compound	space group	case	theory	remark	result
ZrTiPd₂Si₄	Pm, #6	(100) plane strained biaxially by +2%	LDA	-	density of states within about 0.2 eV of the Fermi energy 0.318 states/eV per atom
LaPb₃	Pm-3m, #221	in the unit cell of LaSn₃	GGA-PBEsol	doubtful	density of states within about 0.2 eV of the Fermi energy 0.627 states/eV per atom; mean magnitude of the group velocity on the Fermi surface 5.659 10⁵ m/s
ScTaGe₄	F222, #22	-	GGA-PBE	-	density of states within about 0.2 eV of the Fermi energy 0.352 states/eV per atom
B2 cobalt aluminide	Pm-3m, #221	-	r²SCAN	-	density of states within about 0.2 eV of the Fermi energy 0.346 states/eV per atom; mean magnitude of the group velocity on the Fermi surface 2.979 10⁵ m/s; intraband plasma frequency ωp (isotropic average) 3.842 eV; bulk resistivity × MFP, directional mean 19.25 10⁻¹⁶ Ω m²
VN (vanadium mononitride)	P-6m2, #187	in the unit cell of NbN	GGA-PBE	doubtful	density of states within about 0.2 eV of the Fermi energy 0.208 states/eV per atom
MnPtTe₂	P-3m1, #164	-	GGA-PBEsol	-	density of states within about 0.2 eV of the Fermi energy 0.606 states/eV per atom; mean magnitude of the group velocity on the Fermi surface 5.538 10⁵ m/s; DOS spin polarization near EF -11.68 %; largest local magnetic moment (spin contribution) 3.784 μ_B
Ni3Cu3Sn2	Pm	+3% biaxial strain in the (001) plane, other dimensions held	LDA	-	density of states within about 0.2 eV of the Fermi energy 0.530 states/eV per atom; strain-induced change in total energy 25.05 meV atom⁻¹; average in-plane normal stress (+ tensile, − compressive) 9.653 GPa
VReS3Se	P3m1	-	LDA	-	density of states within about 0.2 eV of the Fermi energy 0.956 states/eV per atom; largest local magnetic moment (spin contribution) 0.052 μ_B
TaMoIrCo5	Amm2	+2% biaxial strain in the (001) plane	r²SCAN	doubtful	density of states within about 0.2 eV of the Fermi energy 0.698 states/eV per atom; DOS spin polarization near EF -14.74 %; largest local magnetic moment (spin contribution) 1.300 μ_B
CuSnO₂	-	2D sheet, uniaxial ε = -1% along the shortest lattice translation	r²SCAN	doubtful	density of states within about 0.2 eV of the Fermi energy 0.210 states/eV per atom
MoNiP₂	P-3m1, #164	-	GGA-PBEsol	-	density of states within about 0.2 eV of the Fermi energy 0.268 states/eV per atom
FePtNi6	Pmm2	-	TPSS	-	density of states within about 0.2 eV of the Fermi energy 1.276 states/eV per atom; DOS spin polarization near EF -72.55 %; largest local magnetic moment (spin contribution) 2.974 μ_B
HfZr₃C₂N₂	Cm, #8	(100) plane strained biaxially by -0.75%	GGA-PBE	-	density of states within about 0.2 eV of the Fermi energy 0.255 states/eV per atom; strain-induced change in total energy 2.299 meV atom⁻¹; average in-plane normal stress (+ tensile, − compressive) -3.923 GPa
VMn₂Sn	Fm-3m, #225	-	r²SCAN	doubtful	density of states within about 0.2 eV of the Fermi energy 0.203 states/eV per atom; mean magnitude of the group velocity on the Fermi surface 4.630 10⁵ m/s; DOS spin polarization near EF 61.97 %; isotropic shear modulus μ (Hill approximation) 41.71 GPa; Hill Young's modulus EH 109.5 GPa; elastic modulus C11 115.8 GPa
Ta₃Nb₂C₅	I4/mmm, #139	-	r²SCAN	-	density of states within about 0.2 eV of the Fermi energy 0.324 states/eV per atom
VNbO₄	Cmmm, #65	-	PBE+rVV10L	-	density of states within about 0.2 eV of the Fermi energy 0.543 states/eV per atom; DOS spin polarization near EF 82.16 %; largest local magnetic moment (spin contribution) 1.491 μ_B